When monolayer WSi2N4 on Ta(100) is calculated with r2SCAN+rVV10 with HSE06 band edges (remark: the sheet didn't stay whole; this method failed a lab check: a barrier's change between two contacts, against spectra), the electron barrier height is 0.732 eV and the hole barrier height is 1.96 eV.
We ran DFT-r2SCAN on 4H-SiC with an a-B2Hf2O7 overlayer (remark: a learned potential made the glass) and found that its mass density of the insulator is 5.60 g/cm^3 and its electronic dielectric constant of the gate insulator is 3.05.
We ran r2SCAN+rVV10 with HSE06 band edges on Fm-3m Al(100) on Pnma LaYO3(100) (remark: this method failed a lab check: a barrier's change between two metals on one substrate) and found that its electron barrier height is 1.74 eV and its hole barrier height is 4.62 eV.
We ran r2SCAN+rVV10 on orthorhombic Sr2Ta2O7(010) grown on cubic Ge(110), lattice match 2 and found that its work of separation W_sep is 0.428 J/m², its shortest interatomic distance across the interface is 2.06 angstrom and its interface dipole barrier is -1.27 eV.